Q: What does GGA-PBEsol give for ZnNiLa<sub>2</sub>C in P4/mmm?
A: The enthalpy of formation is -0.23 eV per atom.